Computed values

SrNiAgSi [R3m]; r2SCAN-L; mean density of states in a window of roughly ±0.2 eV centred on EF: 0.479 states/eV per atom; average vF: 5.530 10⁵ m/s
tetragonal Al3Cu2Ni [No. 99]; r2SCAN; mean density of states in a window of roughly ±0.2 eV centred on EF: 0.172 states/eV per atom
tetragonal CrMo2N2Nb [No. 99], under biaxial strain of +3% in the (001) plane; r2SCAN (remark: doubtful); mean density of states in a window of roughly ±0.2 eV centred on EF: 0.505 states/eV per atom; DOS spin polarization near EF: 6.11 %; max. atomic spin moment ms: 2.989 Bohr magnetons; E(ε) − E(0): 27.67 meV/atom; avg. in-plane stress (+ = tension): 11.50 GPa
orthorhombic PtSn4 [No. 68], sheared by +0.75% between the [010] and [001] axes; TM; mean density of states in a window of roughly ±0.2 eV centred on EF: 0.315 states/eV per atom
tetragonal Co5Fe2Ni2Si [No. 123]; OFR2; mean density of states in a window of roughly ±0.2 eV centred on EF: 1.813 states/eV per atom
Fe3Co2 [P-3m1], -4.5% biaxial strain in the (0001) plane; LDA; mean density of states in a window of roughly ±0.2 eV centred on EF: 1.091 states/eV per atom; DOS spin polarization near EF: -17.21 %; max. atomic spin moment ms: 2.505 Bohr magnetons
tetragonal Co2GaIr2Mn2Si [No. 115]; r2SCAN; mean density of states in a window of roughly ±0.2 eV centred on EF: 0.344 states/eV per atom; DOS spin polarization near EF: 67.88 %; max. atomic spin moment ms: 3.520 Bohr magnetons; orbital part of the moment on the most strongly magnetic element: 0.061 Bohr magnetons
monoclinic NbS6SnV [No. 8]; MS-B86bl; mean density of states in a window of roughly ±0.2 eV centred on EF: 0.180 states/eV per atom; DOS spin polarization near EF: 0.36 %; max. atomic spin moment ms: 1.398 Bohr magnetons
orthorhombic Co3RhRu2 [No. 25]; MS1; mean density of states in a window of roughly ±0.2 eV centred on EF: 0.835 states/eV per atom; DOS spin polarization near EF: -14.38 %; max. atomic spin moment ms: 1.941 Bohr magnetons
trigonal Al2FeOSn4 [No. 164]; GAM; mean density of states in a window of roughly ±0.2 eV centred on EF: 0.564 states/eV per atom; DOS spin polarization near EF: -42.57 %; max. atomic spin moment ms: 2.918 Bohr magnetons
trigonal Ni2Si6Ti [No. 164]; WC; mean density of states in a window of roughly ±0.2 eV centred on EF: 0.402 states/eV per atom
trigonal MoN2Ti [No. 164]; r2SCAN; mean density of states in a window of roughly ±0.2 eV centred on EF: 0.331 states/eV per atom
orthorhombic MnRu3 [No. 59], under biaxial strain of -2.4% in the (001) plane; PBEsol; mean density of states in a window of roughly ±0.2 eV centred on EF: 0.867 states/eV per atom; E(ε) − E(0): 33.08 meV/atom; avg. in-plane stress (+ = tension): -18.18 GPa
hexagonal CuSb2Sn6 [No. 189]; PBEsol (remark: doubtful); mean density of states in a window of roughly ±0.2 eV centred on EF: 0.461 states/eV per atom
tetragonal AgOY3 [No. 127]; HSE06; mean density of states in a window of roughly ±0.2 eV centred on EF: 0.546 states/eV per atom
BaIrF6 [R-3m], -1.5% uniaxial strain along [11-20]; r2SCAN; mean density of states in a window of roughly ±0.2 eV centred on EF: 0.701 states/eV per atom; DOS spin polarization near EF: -99.96 %; max. atomic spin moment ms: 0.721 Bohr magnetons; uniaxial normal stress (compression negative): -0.784 GPa
tetragonal Cu3Ti4W [No. 123]; LDA; mean density of states in a window of roughly ±0.2 eV centred on EF: 1.232 states/eV per atom; DOS spin polarization near EF: 0.57 %; max. atomic spin moment ms: 0.362 Bohr magnetons
rhombohedral Cd3SeSnTe3 [No. 160], constrained to the Mg3SnSeTe3 lattice; r2SCAN-L; mean density of states in a window of roughly ±0.2 eV centred on EF: 0.149 states/eV per atom
cubic S3SnSr [No. 221], 12 GPa; PBEsol; mean density of states in a window of roughly ±0.2 eV centred on EF: 0.326 states/eV per atom; Voigt–Reuss–Hill shear modulus: 43.06 GPa; Young's modulus (Voigt–Reuss–Hill average): 114.8 GPa; elastic constant C11: 230.2 GPa; elastic constant C12: 56.03 GPa; elastic constant C44: 25.74 GPa
orthorhombic Au2MgY [No. 38]; r2SCAN; mean density of states in a window of roughly ±0.2 eV centred on EF: 0.496 states/eV per atom; average vF: 5.102 10⁵ m/s; Voigt–Reuss–Hill shear modulus: 24.00 GPa; Young's modulus (Voigt–Reuss–Hill average): 65.57 GPa; relative total energy (P63/mmc phase taken as zero): 88.46 meV/atom; isotropic Poisson ratio (VRH): 0.366
tetragonal In2PSb [No. 115]; r2SCAN; mean density of states in a window of roughly ±0.2 eV centred on EF: 0.369 states/eV per atom; average vF: 10.18 10⁵ m/s
LiMgPdSn-type CoCrFeGe; HSE12s; mean density of states in a window of roughly ±0.2 eV centred on EF: 0.428 states/eV per atom; DOS spin polarization near EF: -34.23 %; max. atomic spin moment ms: 2.861 Bohr magnetons
L21 Co2NbSn; r2SCAN; mean density of states in a window of roughly ±0.2 eV centred on EF: 0.412 states/eV per atom; average vF: 3.303 10⁵ m/s; DOS spin polarization near EF: 92.55 %; max. atomic spin moment ms: 1.434 Bohr magnetons
tetragonal FeMnSe2 [No. 115]; HSE06+D3(BJ); mean density of states in a window of roughly ±0.2 eV centred on EF: 0.234 states/eV per atom; DOS spin polarization near EF: 85.31 %; max. atomic spin moment ms: 3.971 Bohr magnetons